r²SCAN predicts that barium tungsten phosphide (BaW₂P₂) (I4/mmm) has a N(EF) of 0.43 per eV per atom. r2SCAN+rVV10 gives Bi₂Ge₂S₅ (P3̄m1) a pressure coefficient of the band gap dE_g/dP of -71.1 meV/GPa, a calculated hydrostatic deformation potential of the gap (dE_g/dlnV) of 2.79 eV, a calculated logarithmic volume derivative of the minimum direct bandgap of 3.72 eV and an incompressibility K of 39.3 GPa. r2SCAN+rVV10 predicts that the Ba-Pt-Bi compound Ba₃Pt₂Bi₃ (Cmcm) has an imaginary part of the dielectric constant due to interband transitions at 3 eV of 13 and an imaginary part of the dielectric constant due to interband transitions at 5 eV of 6.9. r²SCAN gives the Nb-Sn-Bi compound Nb₁₂Sn₃Bi (Pmmm) a Vzz(Bi) of -3.54 ×10²¹ V/m², a bismuth electric field gradient (EFG) asymmetry parameter of 0.90, a magnitude of the Bi quadrupole coupling constant of 36.1 MHz and a maximum bismuth nuclear quadrupole resonance (NQR) frequency of 5.60 MHz.